compound & functional & remark & result \\
\hline
amorphous Si70N30 at 2.320 g/cm³ & r2SCAN+rVV10 & a learned potential made the glass & tensile modulus 131 GPa; mean coordination number ⟨r⟩ 3.70; mean bond length ⟨d⟩ 2.092 Å; formation energy per atom -0.343 eV per atom; pressure (p) -4.6 GPa \\
a-H$_{44}$C$_{29}$Si$_{17}$O$_{10}$ (2.329 g/cm3) & r2SCAN+rVV10 & a learned potential made the glass & tensile modulus 139 GPa; mean bond length ⟨d⟩ 1.744 Å; formation energy per atom -0.411 eV per atom; pressure (p) 12 GPa \\
a-N$_{38}$Si$_{32}$H$_{30}$ (2.687 g/cm3) & r2SCAN+rVV10 & a learned potential made the glass & tensile modulus 183 GPa; mean bond length ⟨d⟩ 1.755 Å; formation energy per atom -0.690 eV per atom; pressure (p) 5.2 GPa \\
amorphous Si46C33H21 at 2.357 g/cm³ & r2SCAN+rVV10 & a learned potential made the glass & tensile modulus 159 GPa; mean bond length ⟨d⟩ 1.980 Å; formation energy per atom 0.138 eV per atom; pressure (p) -3.8 GPa \\
a-N$_{49}$Si$_{26}$B$_{13}$H$_{12}$ (2.639 g/cm3) & r2SCAN+rVV10 & a learned potential made the glass & tensile modulus 213 GPa; mean bond length ⟨d⟩ 1.680 Å; formation energy per atom -0.949 eV per atom; pressure (p) -1.8 GPa \\
amorphous H32N31B22Si15 at 2.492 g/cm³ & r2SCAN+rVV10 & a learned potential made the glass & tensile modulus 208 GPa; mean bond length ⟨d⟩ 1.633 Å; formation energy per atom -0.552 eV per atom; pressure (p) 8.2 GPa \\
a-C$_{63}$Si$_{32}$H$_{5}$ (2.841 g/cm3) & r2SCAN+rVV10 & a learned potential made the glass & tensile modulus 307 GPa; mean bond length ⟨d⟩ 1.795 Å; formation energy per atom 0.398 eV per atom; pressure (p) 0.75 GPa \\
a-C$_{41}$B$_{30}$N$_{29}$ (2.464 g/cm3) & r2SCAN+rVV10 & a learned potential made the glass & tensile modulus 271 GPa; mean coordination number ⟨r⟩ 3.11; mean bond length ⟨d⟩ 1.461 Å; formation energy per atom -0.188 eV per atom; pressure (p) 4.4 GPa \\
a-B$_{35}$N$_{35}$C$_{30}$ (2.774 g/cm3) & r2SCAN+rVV10 & a learned potential made the glass & tensile modulus 352 GPa; mean coordination number ⟨r⟩ 3.26; mean bond length ⟨d⟩ 1.475 Å; formation energy per atom -0.376 eV per atom; pressure (p) 9.0 GPa \\
a-C$_{75}$B$_{25}$ (3.347 g/cm3) & r2SCAN+rVV10 & a learned potential made the glass & tensile modulus 777 GPa; mean coordination number ⟨r⟩ 4.24; mean bond length ⟨d⟩ 1.558 Å; formation energy per atom 0.591 eV per atom; pressure (p) 42 GPa \\
amorphous C75H25 at 2.624 g/cm³ & r2SCAN+rVV10 & a learned potential made the glass & tensile modulus 454 GPa; mean coordination number ⟨r⟩ 3.57; mean bond length ⟨d⟩ 1.497 Å; formation energy per atom 0.375 eV per atom; pressure (p) 17 GPa \\
a-Si$_{65}$N$_{20}$C$_{15}$ (2.720 g/cm3) & r2SCAN+rVV10 & a learned potential made the glass & tensile modulus 189 GPa; mean bond length ⟨d⟩ 2.026 Å; formation energy per atom -0.175 eV per atom; pressure (p) -0.94 GPa \\